Computed values

| Crystal | Functional | Remark | Result |
|---|---|---|---|
| hexagonal ThIr5(10-10)/orthorhombic SrBi2Ta2O9(110) stack | r²SCAN+rVV10 with HSE06 band edges | this method failed a lab check: a barrier's change between two metals on one substrate | electron barrier 0.277 eV; hole barrier 3.46 eV |
| cubic Mo(111)/tetragonal WO3(001) stack | r²SCAN+rVV10 with HSE06 band edges | this method failed a lab check: a barrier's change between two metals on one substrate | electron barrier -0.772 eV; hole barrier 2.44 eV |
| orthorhombic Cu2SnTe3(101)/tetragonal HfO2(101) stack | r²SCAN+rVV10 with HSE06 band edges | this method failed a lab check: a barrier's change between two metals on one substrate | electron barrier 2.00 eV; hole barrier 4.30 eV |
| film of Ce(111) on Sr-terminated SrZrO3(010) | r²SCAN+rVV10 with HSE06 band edges | - | electron barrier 0.721 eV |
| P6/mmm TaB2(0001) on I-42d ZnGeAs2(110) | r²SCAN+rVV10 with HSE06 band edges | this method failed a lab check: a barrier's change between two metals on one substrate | electron barrier 0.345 eV; hole barrier 0.676 eV |
| P63/mmc Zr(0001) on P4/nmm TmOI(001) | r²SCAN+rVV10 with HSE06 band edges | this method failed a lab check: a barrier's change between two metals on one substrate; 4f levels left out | electron barrier 0.707 eV; hole barrier 3.31 eV |
| cubic InTe(110)/monoclinic Cu2SiSe3(010) stack | r²SCAN+rVV10 with HSE06 band edges | this method failed a lab check: a barrier's change between two metals on one substrate | electron barrier 0.879 eV; hole barrier 0.534 eV |
| cubic Co(110)/cubic SrZrO3(100) stack, lattice match 3 | r²SCAN+rVV10 with HSE06 band edges | this method failed a lab check: a barrier's change between two metals on one substrate | electron barrier 1.82 eV; hole barrier 3.03 eV |